## BaLaCd<sub>2</sub>Ge<sub>2</sub> in No. 164
r2SCAN results
lowest intraband plasma frequency over all polarization directions: 0.86 eV
maximum directional plasma frequency ω<sub>p</sub>,max: 2.68 eV
rms Fermi velocity: 3.14 10⁵ m/s
ρλ figure of merit: 33.2 10⁻¹⁶ Ω m²
best-axis ρλ product: 23.8 10⁻¹⁶ Ω m²
(ρλ)_max (worst axis): 159.6 10⁻¹⁶ Ω m²

## La2Al2I in P-6m2
r2SCAN+rVV10 results
lowest intraband plasma frequency over all polarization directions: 1.17 eV
maximum directional plasma frequency ω<sub>p</sub>,max: 3.45 eV
rms Fermi velocity: 4.58 10⁵ m/s
ρλ figure of merit: 27.9 10⁻¹⁶ Ω m²
best-axis ρλ product: 20.0 10⁻¹⁶ Ω m²
(ρλ)_max (worst axis): 132.4 10⁻¹⁶ Ω m²

## Rb<sub>2</sub>Au<sub>2</sub>Cd in No. 15
r2SCAN results
lowest intraband plasma frequency over all polarization directions: 2.52 eV
maximum directional plasma frequency ω<sub>p</sub>,max: 4.35 eV
rms Fermi velocity: 6.02 10⁵ m/s
ρλ figure of merit: 29.3 10⁻¹⁶ Ω m²
best-axis ρλ product: 18.3 10⁻¹⁶ Ω m²
(ρλ)_max (worst axis): 45.4 10⁻¹⁶ Ω m²

## Sc<sub>6</sub>ReSb<sub>2</sub> in No. 189
PBE results
lowest intraband plasma frequency over all polarization directions: 1.54 eV
maximum directional plasma frequency ω<sub>p</sub>,max: 1.83 eV
rms Fermi velocity: 2.19 10⁵ m/s
ρλ figure of merit: 43.3 10⁻¹⁶ Ω m²
best-axis ρλ product: 33.9 10⁻¹⁶ Ω m²
(ρλ)_max (worst axis): 50.2 10⁻¹⁶ Ω m²